crystal  symmetry  case  theory  remark  result
bare, unpassivated (100) MgO  -  surface Mg atom (bonded to 5 O, and to Cl of the adsorbate; 0.1 Å above the adsorbate-free surface's top heavy atom) beside the adsorbed product of the step TiCl4 → TiCl3* + Cl*, coverage 0.71 per nm²  r²SCAN on r²SCAN+rVV10 geometries  the product may have lower forms  ground-state Bader charge of Mg 1.69 e; QTAIM charge of Mg in the presence of the core hole, including the hole's charge 2.27 e
trinickel silicide  #221  magnesium replacing nickel  r2SCAN  -  q_Bader(Mg) 1.60 e; magnetic moment on the Mg atom 0 μ_B; V_rel 5.8 Å³; minimum Mg-Ni distance 2.47 Å; minimum Mg-Si distance 2.60 Å
β-Ga2O3  C2/m  Hf on Ga's site next to Mg on Ga's site, charge 0, on the Ga site with 6 O at 1.94 to 2.07 Å, atom: Mg with 6 O at 1.99 to 2.19 Å, part of the defect  r2SCAN  -  ground-state Bader charge of Mg 1.69 e
hafnium carbide  #225  magnesium replacing hafnium  r2SCAN  -  q_Bader(Mg) 1.70 e; magnetic moment on the Mg atom 0 μ_B; V_rel 0.0 Å³; minimum Mg-C distance 2.38 Å
diniobium nitride  #162  magnesium replacing niobium  r2SCAN  -  q_Bader(Mg) 1.64 e; magnetic moment on the Mg atom 0 μ_B; V_rel -0.3 Å³; minimum Mg-N distance 2.20 Å